HfNbB2 (Amm2) by r²SCAN, with independent particles → 365 nm k value of the film 2.26, n_film(365 nm) 3.21
AgCrO4 (P-1, No. 2) by r²SCAN+U → computed smallest direct band-gap energy Eg,dir 0.52 eV
ScInSe3 (Cmc2_1, No. 36) by r²SCAN+rVV10 → V/N 25.6 Å^3/atom
W2AlB2 (Cmmm, No. 65), (111) slab by r2SCAN meta-GGA → E_surf 2.51 J/m²